DFT results

Compound	Case	Method	Remark	Result
(0001)-oriented α-Al<sub>2</sub>O<sub>3</sub> with a hydroxylated surface (15.3 bridging OH sites/nm²)	band of the umbrella of CH3 bonded to Si (2 modes per cell) at the reacting site before the step O-H* + O-SiMe2(NMe2)* → (O)2SiMe2* + HNMe2 (earlier: SiMe2(NMe2)2 binds at O-H and loses NMe2 as HNMe2), in-plane cell area of 1.4 nm²	GGA-PBEsol	not checked against measurements; rough, from few k-points	infrared intensity per cell, sum of the two in-plane polarizations 44 km/mol
α-cristobalite SiO<sub>2</sub>(101) slab bearing 4.9 single silanols (≡Si-OH) per square nanometer of surface	band of the rock of CH2 bonded to C and N (mixed with the rock of CH3 bonded to C; the lower in wavenumber of 2 such; 2 modes per cell) at the reacting site after the step O-SiMe3* + SiH2(NEt2)2 → O-SiH2(NEt2)* + SiMe3(NEt2) (earlier: SiMe3(NMe2) binds at O-H and loses NMe2 as HNMe2), in-plane cell area of 1.6 nm²	GGA-PBEsol	not checked against measurements; the product may have lower forms	integrated IR absorption intensity per cell, polarised along the surface normal 4.7 km/mol
pristine Cu(111)	band of the bend of NH bonded to C and two Cu (the 2nd highest in wavenumber of 4 such; one mode per cell) at the reacting site after the step aniline → NHPh* + H* (aniline dissociates at a bond to H), in-plane cell area of 0.9 nm²	r²SCAN+rVV10	not checked against measurements; the product may have lower forms	integrated IR absorption intensity per cell, polarised along the surface normal 5.9 km/mol
clean Si(111)-2×2 with adatoms	band of the twist of SiH2 bonded to two Si (mixed with the rock of SiH3 bonded to Si; one mode per cell) at the reacting site after the step Si2H6(g) → Si2H5* + H* (at an adatom and the nearest rest atom (bare Si and bare Si)), in-plane cell area of 1.5 nm²	GGA-PBEsol	not checked against measurements; the product may have lower forms	integrated IR absorption intensity per cell, polarised along the surface normal 11 km/mol
amorphous InGaZnO<sub>4</sub> with 6.9 OH/nm²	band of the O-H stretch of OH bonded to Ga and In (one mode per cell) at the reacting site before the step O-SiH2(NEt2)* + H2O → O-SiH2(OH)* + HNEt2 (earlier: SiH2(NEt2)2 binds at O-H and loses NEt2 as HNEt2), in-plane cell area of 1.2 nm²	GGA-PBEsol	not checked against measurements; one small patch, and a learned potential made the glass; rough, from few k-points	infrared intensity per cell, sum of the two in-plane polarizations 18 km/mol
pristine Mo(110)	band of the umbrella of CH3 bonded to N (2 modes per cell) at the reacting site before the step NMe2* → MeN=CH2* + H* (earlier: NMe2 is adsorbed alone), in-plane cell area of 1.1 nm²	r²SCAN+rVV10	not checked against measurements	integrated IR absorption intensity per cell, polarised along the surface normal 1.1 km/mol
β-Si<sub>3</sub>N<sub>4</sub>(0001) covered with NH<sub>2</sub> (6.0 nm⁻²) and NH (6.0 nm⁻²)	band of the antisymmetric Si-N stretch of NH bonded to two Si (one mode per cell) at the reacting site before the step N-H* + Si(nPr)Cl3 → N-Si(nPr)Cl2* + HCl, in-plane cell area of 1.5 nm²	rev-vdW-DF2	not checked against measurements; less sure, as it couples to atoms that were held	integrated IR absorption intensity per cell, polarised along the surface normal 2.7 km/mol
Ge(100)-(2×1), with one OH and one H on each dimer, and every OH on the same side of the row	band of the antisymmetric C-H stretch of CH3 bonded to N (the highest in wavenumber of 3 such; one mode per cell) at the reacting site after the step O-H* + Hf(NEtMe)4 → O-Hf(NEtMe)3* + HNEtMe, 1.3 nm² cell	rev-vdW-DF2	not checked against measurements; the product may have lower forms	integrated IR absorption intensity per cell, polarised along the surface normal 0.0 km/mol